TiNb4 [I4/m] (at 6 GPa) was studied in DFT-PBEsol, where its average volume per atom equals 16.7 Å3/atom.